CsMn2P2 in I4/mmm, Ba-for-Cs substitution (BaCs), 1 in every 5 substituted by PBEsol → unit-cell edge length a 3.736 angstrom, lattice parameter c 14.04 angstrom, average nearest-neighbor distance at the 20-coordinate dopant site 3.733 angstrom, relative change in volume per atom -3.761 %